DFT results

## GaV$_4$GeC$_2$ (P-6m2, #187)
r2SCAN+SOC results
electronic DOS in a window of about ±0.2 eV centered on the Fermi energy: 0.502 states/eV per atom

## Ti2RhCuAl2 (P-6m2)
HSEsol+SOC results
electronic DOS in a window of about ±0.2 eV centered on the Fermi energy: 0.544 states/eV per atom

## Nb$_4$TiTaSi$_4$ (P4/m, #83), -0.5% biaxial strain in the (001) plane
TPSS results
electronic DOS in a window of about ±0.2 eV centered on the Fermi energy: 0.538 states/eV per atom

## SnPdF$_6$ (R-3, #148), +0.75% biaxial strain in the (0001) plane
PBEsol results
electronic DOS in a window of about ±0.2 eV centered on the Fermi energy: 0.639 states/eV per atom
energy relative to the unstrained structure: 0.014 meV atom⁻¹
direction-averaged in-plane stress σ$_{ip}$ (positive for tension): 0.077 GPa

## B4N3As (P3m1)
PBEsol results
electronic DOS in a window of about ±0.2 eV centered on the Fermi energy: 0.194 states/eV per atom

## SnTi$_2$ (I4/mmm, #139), +1.2% shear strain between [001] and [100]
r2SCAN+SOC results
electronic DOS in a window of about ±0.2 eV centered on the Fermi energy: 1.072 states/eV per atom
average electron speed at the Fermi level: 1.873 10⁵ m/s
energy relative to the unstrained structure: 0.787 meV atom⁻¹
stress in shear: 1.152 GPa

## AlIrRhTa (Pmmm, #47)
PBEsol results
electronic DOS in a window of about ±0.2 eV centered on the Fermi energy: 0.715 states/eV per atom
average electron speed at the Fermi level: 3.979 10⁵ m/s
polycrystalline shear modulus in the Voigt-Reuss-Hill approximation: 79.81 GPa
VRH Young's modulus: 216.4 GPa
ν (Hill average): 0.356
polycrystalline longitudinal sound velocity: 5.024 km s⁻¹

## HfGeS (P4/nmm, #129)
WC results
electronic DOS in a window of about ±0.2 eV centered on the Fermi energy: 0.168 states/eV per atom

## Zn$_2$PdBa (R-3m, #166)
LDA results
electronic DOS in a window of about ±0.2 eV centered on the Fermi energy: 0.601 states/eV per atom
average electron speed at the Fermi level: 4.960 10⁵ m/s

## SrScPt2Zn (I-4m2)
BEEF-vdW results
electronic DOS in a window of about ±0.2 eV centered on the Fermi energy: 0.508 states/eV per atom

## MoV (Pm-3m, #221)
LAK results
electronic DOS in a window of about ±0.2 eV centered on the Fermi energy: 0.833 states/eV per atom
average electron speed at the Fermi level: 5.632 10⁵ m/s
Drude plasma energy ħω_p averaged over directions: 7.421 eV
product of resistivity and electron mean free path, averaged over directions: 6.525 10⁻¹⁶ Ω m²

## Heusler LiPd2Ge (Fm-3m)
LDA results
electronic DOS in a window of about ±0.2 eV centered on the Fermi energy: 0.436 states/eV per atom
average electron speed at the Fermi level: 7.264 10⁵ m/s

## Ni$_2$SrGe (P6$_3$/mmc, #194)
LAK results
electronic DOS in a window of about ±0.2 eV centered on the Fermi energy: 0.592 states/eV per atom

## AlPd (Pm-3m, #221), on the lattice of PdCu
HSE06 results
electronic DOS in a window of about ±0.2 eV centered on the Fermi energy: 0.250 states/eV per atom
average electron speed at the Fermi level: 12.15 10⁵ m/s

## Sc3S2 (R-3m), +2.25% shear strain between [11-20] and [0001]
M11-L results
remark: doubtful: the run may have ended in a false, metastable or unconverged electronic or spin state
electronic DOS in a window of about ±0.2 eV centered on the Fermi energy: 0.548 states/eV per atom

## Pd$_3$Fe$_2$Mn (P4/mmm, #123), on the lattice of MnFe2Co3
PBEsol results
electronic DOS in a window of about ±0.2 eV centered on the Fermi energy: 1.245 states/eV per atom
spin polarisation in the vicinity of the Fermi level: -61.56 %
maximum site-projected spin moment: 3.437 μ_B